{"compound": "In4Sb3P", "space_group": "P-43m", "method": "PBEsol", "formation energy [eV per atom]": -0.07}
{"compound": "L10 NiCu", "space_group": "P4/mmm", "method": "PBE", "remark": "doubtful: it includes the strain energy of another functional's geometry", "formation energy [eV per atom]": 0.08}
{"compound": "HfZrSc2O7", "space_group": "Cmc2_1", "method": "LDA", "remark": "doubtful: it includes the strain energy of another functional's geometry", "formation energy [eV per atom]": -3.65}
{"compound": "Al3Sc4N7", "space_group": "R-3m", "system": "R-3m-ordered, unlike-pair fraction 43%", "method": "SCAN", "remark": "doubtful: it includes the strain energy of another functional's geometry", "formation energy [eV per atom]": -1.84}
{"compound": "HfSiC2", "space_group": "R3m", "method": "PBE", "formation energy [eV per atom]": -0.05}
{"compound": "Dy4Ni4Ge5As2", "space_group": "I4/mmm", "method": "PBE", "formation energy [eV per atom]": -0.65}
{"compound": "Pd2BaPGe", "space_group": "P4mm", "method": "rVV10", "formation energy [eV per atom]": -0.67}
{"compound": "GaPd3Ag3Sb", "space_group": "R3m", "method": "PBEsol", "formation energy [eV per atom]": -0.13}
{"compound": "SnZnO3", "space_group": "R3m", "method": "rev-vdW-DF2", "formation energy [eV per atom]": -1.55}
{"compound": "Ti2HfPb3O9", "space_group": "P4/mmm", "method": "PBE", "formation energy [eV per atom]": -2.38}
{"compound": "BiNa3Se3", "space_group": "P2_13", "method": "PET-OMAD-S (machine-learned potential)", "formation energy [eV per atom]": -0.83}
{"compound": "Bi4Ni3O6F6", "space_group": "I-43m", "method": "PBE+U", "formation energy [eV per atom]": -2.00}
{"compound": "GaInBN3", "space_group": "P3m1", "method": "PET-OMAD-S (machine-learned potential)", "formation energy [eV per atom]": -0.17}
{"compound": "Cu2ZnPbS4", "space_group": "I-4", "method": "r2SCAN", "formation energy [eV per atom]": -0.48}
{"compound": "hexagonal WSi2", "space_group": "P6222", "method": "PBEsol", "formation energy [eV per atom]": -0.37, "measured": "WSi2 (MoSi2-type, C11b, I4/mmm): formation enthalpy -92 kJ/mol (298 K)"}
{"compound": "TiSSe", "space_group": "R3m", "method": "LAK", "remark": "doubtful: it includes the strain energy of another functional's geometry", "formation energy [eV per atom]": -1.16}